Calculated properties

compound & system & method & remark & result \\
\hline
gaseous W(NtBu) & name: (tert-butylimido)tungsten & binary-encounter-Bethe (BEB) theory on G0W0 levels//ωB97X-D3(BJ) & not checked against measurements & electron-impact TICS at 8 eV 0.637 Å²; electron-impact TICS at 10 eV 1.95 Å²; electron-impact TICS at 12 eV 3.42 Å²; electron-impact TICS at 15 eV 6.00 Å²; electron-impact TICS at 20 eV 10.6 Å²; electron-impact TICS at 30 eV 16.5 Å² \\
gaseous Rh(Me-amd)(cod) & name: (1,5-cyclooctadiene)(N,N'-dimethylacetamidinato)rhodium & binary-encounter-Bethe (BEB) theory on Hartree-Fock orbitals with an ωB97M-V threshold & not checked against measurements & electron-impact TICS at 8 eV 0.232 Å² \\
gaseous MoCp(CO)2(NO) & name: dicarbonyl(cyclopentadienyl)(nitrosyl)molybdenum & binary-encounter-Bethe (BEB) theory on G0W0 levels//ωB97X-D3(BJ) & not checked against measurements & electron-impact TICS at 8 eV 0.0471 Å²; electron-impact TICS at 10 eV 0.931 Å²; electron-impact TICS at 12 eV 2.38 Å²; electron-impact TICS at 15 eV 4.58 Å²; electron-impact TICS at 20 eV 9.83 Å²; electron-impact TICS at 30 eV 17.9 Å² \\
gaseous ZnEt2(PMe3) & name: diethyl(trimethylphosphine)zinc & binary-encounter-Bethe (BEB) theory on G0W0 levels//ωB97X-D3(BJ) & not checked against measurements & electron-impact TICS at 8 eV 0.0214 Å²; electron-impact TICS at 10 eV 0.746 Å²; electron-impact TICS at 12 eV 1.71 Å²; electron-impact TICS at 15 eV 4.76 Å²; electron-impact TICS at 20 eV 11.0 Å²; electron-impact TICS at 30 eV 19.8 Å² \\
gaseous Ir(NMe2)2 & name: bis(dimethylamido)iridium & binary-encounter-Bethe (BEB) theory on Hartree-Fock orbitals with an ωB97M-V threshold & not checked against measurements; its ionization threshold is unsure & electron-impact TICS at 8 eV 0.0545 Å²; electron-impact TICS at 10 eV 0.601 Å² \\
gaseous P(NEtMe)2(OH) & name: bis(ethylmethylamino)(hydroxy)phosphine & binary-encounter-Bethe (BEB) theory on Hartree-Fock orbitals with an ωB97M-V threshold & not checked against measurements & electron-impact TICS at 8 eV 0.0277 Å²; electron-impact TICS at 10 eV 0.524 Å²; electron-impact TICS at 12 eV 1.33 Å²; electron-impact TICS at 15 eV 3.10 Å²; electron-impact TICS at 20 eV 8.13 Å²; electron-impact TICS at 30 eV 16.2 Å² \\